Computed values

- Sb-doped 3C-SiC (F-43m, 7.6×10²⁰ cm⁻³, 1.56% of Si sites substituted), neutral dopants on a regular lattice, r2SCAN cell of the dopant-free crystal, SOC off: LAK on r2SCAN geometries (remark: not checked against measurements) height of the Fermi level above the conduction band bottom for rigid-band doping of the pure crystal to the same free-electron density 0.410 eV, DOS at the Fermi level in the rigid-band approximation (undoped host, same electron density) 3e+21 per eV per cm³
- 3C-SiC (space group F-43m), interstitial F atom, q = -1, without phonon-carrier scattering: r2SCAN + T-matrix and Boltzmann transport (remark: this method missed its lab check on dopants that give free carriers; the defect's scattering is probably a little low; may not be converged in the phonon mesh) number density of defects degrading the 300 K lattice thermal conductivity by 10% 1.2e+19 per cm³, number density of defects degrading the 300 K lattice thermal conductivity by 50% 2.2e+20 per cm³
- Cu(111) (clean surface), I atom (bonded to 3 Cu of the surface; one of 2 alike) of intact adsorbed SiH2I2, coverage = 1.14/nm2: RPBE ΔSCF on r2SCAN+rVV10 geometries (remark: not checked against measurements; partly dissociated, with a bond stretched by over 18%; at best metastable, as a reacted form is lower) I 3d5/2 binding energy shift relative to I bonded to Si in gas-phase SiH2I2 (work function of the adsorbate-free surface added) -2.26 eV
- amorphous In-Ga-Zn oxide (In:Ga:Zn = 3:1:2), O atom (bonded to 3 In; 3.48 Å from the defect) at interstitial H (charge +1; as a hydroxyl; nearest metals Zn at 2.3 Å, Zn at 2.3 Å, In at 2.6 Å, In at 2.9 Å and In at 3.0 Å): LAK on r2SCAN geometries (remark: such values missed their lab check; a learned potential made the glass) C_Q(¹⁷O) 3.90 MHz
- AlCo (space group Pm-3m), slip by [001] on (110), in-plane biaxial strain of −2% (negative = compressive): PBEsol on r2SCAN geometries (remark: not checked against measurements) γus (normal relaxation only) 2018 mJ/m²
- dried a-SiO2 with strained, exposed Si sites and 1.4 free OH/nm², GeCl4 adsorbed, 10 Pa gas pressure, 1.45 nm² cell: transition-state theory on ωB97M-V//r2SCAN+rVV10 (remark: not checked against measurements; one patch of a glass that a learned potential made; the slab has a lower form) log10 θ_mol,eq (fractional, non-reactive) at 250 °C -6.8
- B-Ta2O5, interstitial Mo atom: r2SCAN (remark: the spin is unsure; a lower state may be missing) N_unpaired (q = +6) 0.0, N_unpaired (q = +5) 1, N_unpaired (q = +4) 2, N_unpaired (q = +3) 3, N_unpaired (q = +2) 2, N_unpaired (q = +1) 1
- bare Ru(0001) slab, reaction [C2H5O]* + HfI4 → I* + [C2H5O]HfI3 at a full inhibitor layer of ethanol (bound by EtOH → C2H5O* + ½ H2; 5.7 per nm²), simulation cell cross-section 1.57 nm²: rev-vdW-DF2//r2SCAN+rVV10 (remark: not checked against measurements; the separated products may be too high) overall energy change of reaction from isolated reactants to isolated products -0.79 eV
- wurtzite AlN, Si-on-N substitution, charge -1, atom: Si with 4 Al at 2.19 to 2.23 Å, part of the defect: r2SCAN ΔSCF (remark: such values missed their lab check; the frozen core may make Si's shifts 10 to 20% too large) ΔEB(Si 2p) relative to Si_Al (q = +1) -7.36 eV, initial-state contribution to the Si 2p core-level shift relative to substitutional Si on the Al site in charge state +1 -6.63 eV, final-state contribution to the Si 2p core-level shift relative to Si on the Al site in charge state +1 -0.73 eV
- amorphous InGaZnO4, Zn atom (neighbours O at 1.88, 1.90 and 2.02 Å; H at 1.73 Å; nearest metal Zn at 2.71 Å; 1.73 Å from the defect) at interstitial H (charge 0; as H on metal; nearest metals Zn at 1.7 Å, Zn at 1.7 Å, Ga at 3.1 Å, Ga at 3.2 Å and Zn at 3.4 Å): LAK on r2SCAN geometries (remark: a learned potential made the glass; the structure isn't a minimum in HSE06; the isotropic part lacks core polarization; this form is never the stable one in HSE06) isotropic value of the ⁶⁷Zn hyperfine A tensor -33.7 MHz, principal ⁶⁷Zn HFCC (smallest in magnitude) -24.0 MHz, ⁶⁷Zn hyperfine principal value (intermediate in magnitude) -29.0 MHz, principal value of A(⁶⁷Zn) with the largest magnitude -48.1 MHz
- reaction MoCl4(g) + 3/2 Si2H6(g) → MoSi2(s) + SiCl4(g) + 9/2 H2(g): RPBE//rev-vdW-DF2 (remark: this method missed its lab check, putting depositions too far uphill) electronic energy change of the reaction, ΔE -3.64 eV, reaction free energy at 200 °C with each gas at 1 bar -4.86 eV, reaction free energy at 300 °C with each gas at 1 bar -5.08 eV, reaction free energy at 400 °C with each gas at 1 bar -5.31 eV
- the aqueous cleavage of the Si-N bond of Si(NH2)2-NH in the ring Si(NH2)2NH(SiH2NH) (a cluster model of silicon nitride) by H3PO4, 3 further explicit waters, etchant at 1 mol/L, associative path: r2SCAN-D4/SMD//B3LYP-D4 (remark: this method missed its lab check; in ωB97M-V/SMD it lies below a neighboring minimum, so is no barrier from that side) Gibbs free energy of TS2 (2 H transfers) relative to the separated reactants at 25 °C -54.9 kJ mol⁻¹
- freestanding ZrO2 membrane with (001) faces and 6 cation layers, derived from the polar oIII polymorph (Pca2_1), polar axis: c, cell area: 27 Å², HF uptake: 2 per face per cell, face labels: as-cut polarization: r2SCAN+rVV10 (remark: not checked against measurements; the film left that phase as it relaxed, and what it became depends on the search) interlayer relaxation between cation layers 1 and 2 relative to the bulk (numbered from the positive polar surface) 10.2 %, interlayer relaxation between cation layers 2 and 3 relative to the bulk (numbered from the positive polar surface) -7.6 %, interlayer relaxation between cation layers 3 and 4 relative to the bulk (numbered from the positive polar surface) 10.9 %, interlayer relaxation between cation layers 4 and 5 relative to the bulk (numbered from the positive polar surface) -7.5 %, interlayer relaxation between cation layers 5 and 6 relative to the bulk (numbered from the positive polar surface) 10.1 %
- amorphous HfO2 with 6.7 OH per nm², reaction O-H* + Ru(tmm)(CO)3 → O-Ru(CO)3(tmm·H)* (Ru(tmm)(CO)3 = tricarbonyl(trimethylenemethane)ruthenium) at a full inhibitor layer of ethanol (bound by EtOH + OH* → C2H5O* + H2O; 5.9 per nm²), less one molecule per cell,, 1.19 nm² cell: r2SCAN+rVV10 (remark: not checked against measurements; one patch of a glass that a learned potential made) adsorbed-product state energy with respect to the isolated reactants 1.21 eV
- dissociation of adsorbed CuI into adsorbed Cu and I on Al-terminated θ-CuAl2(001): rev-vdW-DF2 (remark: this method missed its lab check; the saddle has no imaginary mode on a rigid slab; the surface itself rearranges) activation energy from the adsorbed reactant 0.31 eV, apparent activation barrier, referenced to the gas-phase reactant -2.88 eV
- zincite (ZnO), S-on-O substitution, charge 0, atom: Zn with 3 O at 1.96 to 1.97 Å and 1 S at 2.24 Å, 2.2 Å from the defect: r2SCAN ΔSCF (remark: such values missed their lab check, which had only other elements) Zn 2p XPS chemical shift relative to the defect-free host 0.13 eV, initial-state Zn 2p binding-energy shift with respect to the pristine crystal 0.47 eV, final-state relaxation contribution to the Zn 2p BE shift from the perfect-lattice value -0.34 eV
- an isolated pair of neutral Sb atoms, lowest electronic state found, the interaction energy over the bare nuclei's repulsion: scalar-relativistic r2SCAN (remark: not checked against measurements) screening function at r = 0.35 Å 0.0889, screening function at r = 0.4 Å 0.0710, screening function at r = 0.45 Å 0.0581, screening function at r = 0.5 Å 0.0479, screening function at r = 0.6 Å 0.0326, screening function at r = 0.7 Å 0.0223
- gas-phase reaction Co(acnac)3 → Co(acnac)2 + acnac, acnac: 4-methylamino-3-penten-2-onato: ωB97M-V//PBE0-D3(BJ) (remark: not checked against measurements; the functionals disagree widely; a ground state's spin is unsure) bond dissociation energy at 298 K (as an enthalpy) 185.2 kJ mol⁻¹, free energy change ΔG for the reaction at 298 K, 1 bar 100 kJ mol⁻¹, free energy change ΔG for the reaction at 500 K, 1 bar 44 kJ mol⁻¹, free energy change ΔG for the reaction at 700 K, 1 bar -10 kJ mol⁻¹
- vacancy-compensated Zn-doped Hf0.5Zr0.5O2 (monoclinic, P21/c) with 3.12% Zn on cation sites and 1.56% vacancies on O sites, epitaxially strained to the (001) plane of the polar phase at +2% biaxial strain, in its own lowest-energy orientation, single Zr16Hf15ZnO63 SQS: PBEsol (remark: not checked against measurements) min(apc, bpc, cpc) 5.132 Å, middle pseudocubic lattice parameter 5.133 Å, longest pseudocubic lattice constant 5.341 Å
- AlIr (space group Pm-3m), cleavage on the (110) plane, cleaved between atomic layers 2.12 Å apart, each surface terminated by both Ir and Al: PBEsol on rescaled r2SCAN geometries (remark: not checked against measurements) relaxed work of separation W_sep in the 1×1 surface cell (both surfaces combined) 4.05 J/m2, rigid W_sep (both faces together, unrelaxed) 4.53 J/m2, rigid-block cohesive strength estimated at the separation of maximum traction in r2SCAN 32.2 GPa
- gaseous 1,2,4,5-C6H2F4, name: 1,2,4,5-tetrafluorobenzene: PBE0-D3(BJ)//ωB97X-D3(BJ) (remark: not checked against measurements; the ion is at best metastable) anion VDE 0.37 eV
- one Ru adatom on free-standing monolayer 1H-MoS2 with two S vacancies, one per face at the closest possible separation, under 2% biaxial tensile strain: r2SCAN+rVV10 (remark: not checked against measurements; assumes that the spin changes freely; leaving the opening costs more) out-of-plane migration barrier through the layer from the landing site 1.49 eV
- In-Ga-Zn oxide (amorphous, 4:2:3 metal atomic ratio), O atom (bonded to 1 In, 2 Ga and 1 Zn; 3.42 Å from the defect) at an O vacancy holding one H (charge +1; as H on metal; the missing O was bonded to 2 In and 1 Ga; nearest metals Ga at 1.6 Å, In at 2.1 Å, In at 2.9 Å, In at 3.1 Å and Ga at 3.2 Å): HSE06 on r2SCAN geometries (remark: such values missed their lab check; a learned potential made the glass) C_Q(¹⁷O) 1.92 MHz
- a shorted capacitor of monoclinic (P21/c) HfO2 (001) between Mo(110) electrodes, 8 cation planes thick, clamped to the polar phase's lattice, twofold axis a along the polar phase's long axis, bcc Mo strained to fit the film, abrupt single-domain model: TASK on r2SCAN+rVV10 geometries (remark: not checked against measurements) electric field across the film thickness (magnitude) 0.0 MV/cm
- the gas-phase dissociative electron attachment e⁻ + TiCl(NH2) → TiCl⁻ + NH2: PBE0-D3(BJ)//ωB97X-D3(BJ) (remark: not checked against measurements) thermodynamic threshold (T = 0 K) 2.95 eV
- bond scission of adsorbed (CH3)2NNH2 that gives CH3N(CH2)NH2* and H* on iridium (111): rev-vdW-DF2 (remark: not checked against measurements) energy change of the surface reaction, each species adsorbed on its own -0.43 eV
- gas-phase reaction ZrF(OMe)3 → ZrF(OMe)2 + OMe: PBE0-D3(BJ) (remark: not checked against measurements) bond dissociation energy at 298 K (as an enthalpy) 455.3 kJ mol⁻¹, molar reaction entropy Δ_rS_m at 298 K and 1 bar 192 J/(mol K)
- gas-phase ion-pair formation e⁻ + HMe-amd → CH3NC(CH3)NH⁺ (rearranged) + CH3⁻ + e⁻, parent molecule: N,N'-dimethylacetamidine: CCSD(T)//ωB97X-D3(BJ) (remark: not checked against measurements) thermodynamic threshold (T = 0 K) 9.61 eV
- CsCl-type CaPd (space group Pm-3m), r2SCAN structure: LAK + Boltzmann transport with a constant mean free path (remark: not checked against measurements) orbital MR (B ⊥ I, Bλ = 100 T nm, three-axis average) 1.1 %, orbital MR (B ⊥ I, Bλ = 1000 T nm, three-axis average) 38 %, orbital contribution to the longitudinal magnetoresistance at Bλ = 100 T nm, averaged over x, y and z 0.048 %, orbital contribution to the longitudinal magnetoresistance at Bλ = 1000 T nm, averaged over x, y and z 0.59 %
- rutile TiO2 with 1 Ti replaced by Si in a supercell of 16 formula units, stress-free, space group Fmm2, the ideal rutile cell's axes a ≤ b, single domain at 0 K and fixed strain: PBEsol (remark: the same calculation in r2SCAN+rVV10 missed its lab check; a very soft mode makes the permittivity uncertain along one axis; functionals disagree on whether it's polar; the cell is polar, so this may be a frozen ferroelectric's response; undoped rutile TiO2 comes out much too soft) mean static relative permittivity 297, a-axis static dielectric constant 174, b-axis static k value 174, total (ionic + electronic) dielectric constant in the c direction 540
- gas-phase reaction [La(SMe)3]2 → 2 La(SMe)3: CCSD(T)//PBE0-D3(BJ) (remark: not checked against measurements) dissociation enthalpy ΔH at 298 K 289.4 kJ mol⁻¹
- CaSi2 (space group R-3m): PBEsol (remark: not checked against measurements) Schottky formation energy per f.u. (isolated vacancies) 3.19 eV, E_f of an antisite pair at infinite separation 5.33 eV, Ca Frenkel pair formation energy for well-separated defects 4.64 eV, Si Frenkel pair formation energy for well-separated defects 2.81 eV